crystal, symmetry, case, functional, average nearest-neighbor distance ⟨d_NN⟩ [Å], slab thickness d between the centres of the outermost atoms [Å], shortest interatomic distance [Å]
LiCuCl₂, "P3m1, no. 156", "(11-20) surface, film thickness 5.8 Å", DFT (PBE), 2.290, 4.244, 2.263
half-Heusler MgNiBi, F-43m, "(110) surface, 4.4 Å film", DFT (PBE), 2.538, 2.420, 2.488